Simulation summary

formula & space group & system & functional & volume [Å^3/atom] \\
\hline
Ga$_7$NP$_3$As$_3$ & R3m & at a pressure of 3 GPa & r2SCAN & 19 \\